compound & symmetry & case & method & calculated band gap [eV] \\
\hline
monoclinic HfWS4(100) & P21, No. 4 & 5.6 Å film & HSE03 & 0.00 \\